CH₃CH(CH₃)CH₃(ads) on IrAl(110) with Al/Ir termination | RPBE//rev-vdW-DF2 (remark: the same calculation in rev-vdW-DF2 missed its lab check) | Ead (negative = bound): 0.25 eV | E_form using CH₄ gas and H₂ gas as references: 2.61 eV